First-principles data

BaCa3La2N4 in Pm by PET-OMat-S (machine-learned potential) (remark: doubtful: it includes the strain energy of another functional's geometry) → Ca2LaN2–Ba2LaN2 mixing energy (R-3m endmembers as reference) 3.666 meV atom⁻¹